Task: estimate the r2SCAN+rVV10 result for tetragonal KNaAl₂Se₄ (P4/mcc).
Answer: static dielectric constant 9.8